Computed values

Crystal; Symmetry; System; Method; Valence band maximum below the vacuum level [eV]
Ba2 H1 Mn1 O9 V2(1 0 -1) slab; No. 11; outermost layer BaO2, subsurface 2 V, from the bulk band edges; r²SCAN+U; 5.60